Calculated properties

* ordered Al0.25Ga0.75P (P-43m): GFN1-xTB (tight binding) energy of mixing from GaP and AlP in the F-43m structure -34.40 meV/atom
* ordered Al0.5Ga0.5P (P-4m2): LDA energy of mixing from GaP and AlP in the F-43m structure 4.571 meV/atom